DFT results

AM05 run on RbH (No. 194) finished: lowest optical phonon at the zone centre (negative if imaginary) = 50.71 cm⁻¹, mean electronic relative permittivity = 2.880, long-wavelength refractive index (mean over directions) = 1.697, birefringence (extraordinary less ordinary index) = 0.027
PBEsol run on HfPt5Al4 (No. 123) finished: lowest optical phonon at the zone centre (negative if imaginary) = 48.08 cm⁻¹